First-principles data

| formula | symmetry | theory | remark | energy of mixing from LiBrF4 and LiClF4 in the I-4 structure [meV/atom] |
|---|---|---|---|---|
| Li2BrClF8 | P-4, #81 | HSE06 | doubtful: it includes the strain energy of another functional's geometry | 1.485 |